First-principles data

r2SCAN+rVV10 predicts that FrTlTe2 [I4/mcm] has an electron DOS mass m_de of 0.28 m_0, a CB effective density of states at room temperature of 3.7e+18 cm^-3, a ΔE to next CB of 1.31 eV, a m_h* of 0.89 m_0, a hole density-of-states effective mass of 1.5 m_0 and an effective DOS N_v (T = 300 K) of 4.5e+19 cm^-3.